Calculated properties

Compound  Symmetry  Case  Theory  Remark  Defect formation enthalpy ΔH<sub>f</sub> [eV]
cubic ScN  -  neutral nitrogen interstitial, 32-atom host supercell, Sc-rich regime  LDA  doubtful: it includes the strain energy of another functional's geometry  7.5
Ge2Si5C5Sn2  R3m  neutral Ge-on-Sn antisite (site 1 of 2), 42-atom cell, from the pure elements  PBEsol  -  -0.9
CaY<sub>2</sub>Rh<sub>9</sub>  C2/m, monoclinic  neutral vacant rhodium site (site 1 of 3), relative to the pure elements, supercell of 36 atoms  PET-OMat-S (machine-learned potential)  -  2.0
Zr5Pb3O  P63/mcm  neutral Pb vacancy, 36-atom cell, from the pure elements  HSE06  doubtful: it includes the strain energy of another functional's geometry  2.9
ordered Mg<sub>0.25</sub>Cd<sub>0.5</sub>Hg<sub>0.25</sub>Se  Pmm2, orthorhombic  neutral cadmium-on-mercury antisite defect, relative to the pure elements, supercell of 32 atoms  LDA  doubtful: it includes the strain energy of another functional's geometry  -0.7
La5AgS8  I-4  neutral S vacancy (site 1 of 2), 28-atom cell, from the pure elements  SCAN+rVV10  doubtful: it includes the strain energy of another functional's geometry  3.2
TaFe<sub>2</sub>Pb<sub>3</sub>O<sub>9</sub>  P-3m1, trigonal  neutral vacant oxygen site (next to 2 Fe), relative to the pure elements, supercell of 30 atoms  r2SCAN  -  1.6
GaAl<sub>5</sub>N<sub>6</sub>  Amm2, orthorhombic  neutral vacant nitrogen site (site 2 of 6), relative to the pure elements, supercell of 48 atoms  HSE06  doubtful: it includes the strain energy of another functional's geometry  5.7
SrMg<sub>6</sub>Ga<sub>2</sub>  P4/mmm, tetragonal  neutral vacant strontium site, relative to the pure elements, supercell of 36 atoms  BEEF-vdW  doubtful: it includes the strain energy of another functional's geometry  2.9
HfTi<sub>2</sub>N<sub>3</sub>  P4/nmm, tetragonal  neutral titanium-on-hafnium antisite defect, relative to the pure elements, supercell of 48 atoms  r2SCAN  doubtful  -0.2
KLi<sub>6</sub>IrO<sub>6</sub>  R-3m, rhombohedral  neutral vacant oxygen site, relative to the pure elements, supercell of 28 atoms  r2SCAN  -  4.1
Sc<sub>5</sub>Ga<sub>2</sub>Sn  Fmmm, orthorhombic  neutral vacant tin site, relative to the pure elements, supercell of 32 atoms  LDA  doubtful: it includes the strain energy of another functional's geometry  4.0
SnPt<sub>3</sub>S<sub>4</sub>Se<sub>4</sub>  Cm, monoclinic  neutral vacant selenium site (site 4 of 4), relative to the pure elements, supercell of 36 atoms  HSE06+D3(BJ)  doubtful: it includes the strain energy of another functional's geometry  3.1
ordered Ga<sub>0.5</sub>Al<sub>0.5</sub>Sb  C222, orthorhombic  neutral gallium interstitial, relative to the pure elements, supercell of 24 atoms  HSE06  doubtful: it includes the strain energy of another functional's geometry  2.2
SrBeAsH  P4/nmm, tetragonal  neutral arsenic-on-beryllium antisite defect, relative to the pure elements, supercell of 32 atoms  LDA  doubtful: it includes the strain energy of another functional's geometry  2.6
Cs2TeCl4Br2  I4/mmm  neutral Br-on-Cl antisite, 36-atom cell, from the pure elements  HSE06  -  0.3
Nb2MoAl3N6  P3m1  neutral Al vacancy (site 3 of 3), 48-atom cell, from the pure elements  optPBE-vdW  doubtful: it includes the strain energy of another functional's geometry  5.8
Ti<sub>6</sub>CuAl  P-6m2, hexagonal  neutral vacant titanium site (site 2 of 2), relative to the pure elements, supercell of 24 atoms  r2SCAN  -  1.9
ordered In<sub>0.5</sub>Ga<sub>0.375</sub>Al<sub>0.125</sub>As  Pm, monoclinic  neutral vacant arsenic site (site 7 of 8), relative to the pure elements, supercell of 32 atoms  HSE06  doubtful: it includes the strain energy of another functional's geometry  3.1
Hf<sub>5</sub>TaRu<sub>6</sub>  Immm, orthorhombic  neutral vacant hafnium site (site 3 of 3), relative to the pure elements, supercell of 24 atoms  r2SCAN  -  3.4
Mg<sub>3</sub>GeSi<sub>4</sub>N<sub>8</sub>  C2, monoclinic  neutral magnesium-on-silicon antisite defect (site 2 of 3), relative to the pure elements, supercell of 32 atoms  r2SCAN+D3(BJ)  doubtful: it includes the strain energy of another functional's geometry  0.0
Cd<sub>2</sub>Zn<sub>4</sub>S<sub>3</sub>Se<sub>3</sub>  P3m1, trigonal  neutral zinc interstitial, relative to the pure elements, supercell of 48 atoms  r2SCAN  doubtful  2.4
Ag4Zn3  I4/mmm  neutral Ag vacancy (site 1 of 2), 35-atom cell, Zn-rich  r2SCAN+D3(BJ)-ATM  -  0.6
AgFeI<sub>4</sub>  I-4, tetragonal  neutral vacant silver site, relative to the pure elements, supercell of 30 atoms  SevenNet-l3i5 (machine-learned potential)  not the ground state; doubtful: it relaxed to a cell whose proportions differ from the given one's by over 8%  0.4
Y3AgAl3Ge2  P31m  neutral Ge vacancy, 27-atom cell, from the pure elements  optPBE-vdW  doubtful: it includes the strain energy of another functional's geometry  2.0
PtNi<sub>5</sub>Se<sub>8</sub>  I-4m2, tetragonal  neutral vacant nickel site (4-fold site), relative to the pure elements, supercell of 28 atoms  LDA  doubtful: it includes the strain energy of another functional's geometry  0.4
Sc5NO5  C2/m  neutral Sc vacancy (site 1 of 3), 33-atom cell, from the pure elements  r2SCAN  -  1.8
ZrAuGa2  P4/mmm  neutral Zr-on-Au antisite, 32-atom cell, from the pure elements  PBEsol  -  0.5
BaAuAl<sub>2</sub>Ge  I4mm, tetragonal  neutral aluminum-on-gold antisite defect, relative to the pure elements, supercell of 25 atoms  MACE-MPA-0 (machine-learned potential)  -  1.3
ordered InAs<sub>0.875</sub>Sb<sub>0.125</sub>  P-4m2, tetragonal  neutral arsenic-on-indium antisite defect (next to 3 As and 1 Sb), relative to the pure elements, supercell of 32 atoms  PBEsol  -  1.5
VMo<sub>2</sub>NbSe<sub>8</sub>  P-6m2, hexagonal  neutral vacant selenium site (site 1 of 4), relative to the pure elements, supercell of 36 atoms  rVV10  -  2.8
TaWMoSe<sub>6</sub>  Cm, monoclinic  neutral vacant selenium site (site 1 of 6), relative to the pure elements, supercell of 27 atoms  HSE06  doubtful: it includes the strain energy of another functional's geometry  3.0